Simulation summary

Cu8Si (copper silicide) (I4/mmm) by PET-OMat-S (machine-learned potential) → lowest optical phonon at the zone centre (negative if imaginary) 130.2 cm⁻¹
Ta-Nb-Ni compound TaNbNi (Fddd) by MACE-MPA-0 (machine-learned potential) → lowest optical phonon at the zone centre (negative if imaginary) 65.56 cm⁻¹
PtPdSi2 (platinum palladium silicide) (Pmc21) by PBEsol → lowest optical phonon at the zone centre (negative if imaginary) 55.88 cm⁻¹
Sc5CN4 (I4/m) by PBEsol → lowest optical phonon at the zone centre (negative if imaginary) 262.3 cm⁻¹
Sc-Zr compound ScZr8 (P6/mmm) by PET-MAD-S 1.6 (machine-learned potential) → lowest optical phonon at the zone centre (negative if imaginary) 95.98 cm⁻¹
AlP3 (aluminum phosphide) (R-3m) by PBEsol → lowest optical phonon at the zone centre (negative if imaginary) 136.2 cm⁻¹
Sr2SbSnP (P21/m) by PBEsol → lowest optical phonon at the zone centre (negative if imaginary) 43.34 cm⁻¹
In5GaSb6 (indium gallium antimonide) (C2) by PBEsol → lowest optical phonon at the zone centre (negative if imaginary) 37.72 cm⁻¹
Ti-Pd-Ni-Ga compound TiPdNiGa (F-43m) by SevenNet-0 (machine-learned potential) → lowest optical phonon at the zone centre (negative if imaginary) 31.51 cm⁻¹
Al2AsSb (P3m1) by PET-OMat-S+D3(BJ) (machine-learned potential) → lowest optical phonon at the zone centre (negative if imaginary) 38.37 cm⁻¹
K2Po (Fm-3m) by PET-MAD-S 1.6 (machine-learned potential) → lowest optical phonon at the zone centre (negative if imaginary) 93.01 cm⁻¹
Ta-Mo compound Ta4Mo (R-3m) by PET-MAD-S 1.6 (machine-learned potential) → lowest optical phonon at the zone centre (negative if imaginary) 112.2 cm⁻¹
AlNbO4 (aluminum niobium oxide) (I41md) by PBEsol → lowest optical phonon at the zone centre (negative if imaginary) 64.97 cm⁻¹
Fe-Co compound Fe4Co3 (I4/mmm) by PBEsol → lowest optical phonon at the zone centre (negative if imaginary) 131.3 cm⁻¹
In2GaAlTe4 (indium gallium aluminum telluride) (C2) by PBEsol → lowest optical phonon at the zone centre (negative if imaginary) 24.17 cm⁻¹
Pt-Cu-Al compound PtCuAl (P-3m1) by MACE-MPA-0 (machine-learned potential) → lowest optical phonon at the zone centre (negative if imaginary) 54.77 cm⁻¹
RuCo2Al (Fm-3m) by r2SCAN → lowest optical phonon at the zone centre (negative if imaginary) 212.8 cm⁻¹
NbRu5Si4 (niobium ruthenium silicide) (P4/mmm) by PET-OMAD-S (machine-learned potential) → lowest optical phonon at the zone centre (negative if imaginary) 53.04 cm⁻¹
Sc2S2Te (Immm) by PBEsol → lowest optical phonon at the zone centre (negative if imaginary) 48.92 cm⁻¹
Ca-Ir-Ga compound CaIrGa4 (Pmma) by PET-MAD-S 1.6 (machine-learned potential) → lowest optical phonon at the zone centre (negative if imaginary) 23.24 cm⁻¹
LaCoAs2 (P4/nmm) by r2SCAN (remark: doubtful) → lowest optical phonon at the zone centre (negative if imaginary) 24.74 cm⁻¹
CsRbLa2O4 (P-6m2) by SevenNet-l3i5 (machine-learned potential) → lowest optical phonon at the zone centre (negative if imaginary) 31.03 cm⁻¹
FeGe3 (iron germanide) (P-1) by PBEsol → lowest optical phonon at the zone centre (negative if imaginary) 78.84 cm⁻¹
ZrS2I2 (C2/m) by MACE-MPA-0+D3(BJ) (machine-learned potential) → lowest optical phonon at the zone centre (negative if imaginary) 46.00 cm⁻¹
Hf-Mo-Pd compound Hf2MoPd (P4/mmm) by PET-OMat-S (machine-learned potential) → lowest optical phonon at the zone centre (negative if imaginary) 76.99 cm⁻¹
LaRhGe (lanthanum rhodium germanide) (P63/mmc) by MACE-MPA-0 (machine-learned potential) → lowest optical phonon at the zone centre (negative if imaginary) 30.99 cm⁻¹
BeZnTe2 (beryllium zinc telluride) (Pna21) by PBEsol → lowest optical phonon at the zone centre (negative if imaginary) 49.90 cm⁻¹
Cu-Al compound Cu5Al2 (R-3m) by MACE-MPA-0 (machine-learned potential) → lowest optical phonon at the zone centre (negative if imaginary) 54.41 cm⁻¹
Zr3VIn2C2 (zirconium vanadium indium carbide) (P3m1) by PBEsol → lowest optical phonon at the zone centre (negative if imaginary) 65.55 cm⁻¹
Hf-Zn compound Hf5Zn (Cmmm) by PBEsol → lowest optical phonon at the zone centre (negative if imaginary) 88.27 cm⁻¹
HfAuN (hafnium gold nitride) (R-3m) by SevenNet-l3i5 (machine-learned potential) → lowest optical phonon at the zone centre (negative if imaginary) 50.26 cm⁻¹
Ru-Co-Ni-Al compound Ru2CoNi2Al5 (P4mm) by PBEsol → lowest optical phonon at the zone centre (negative if imaginary) 87.35 cm⁻¹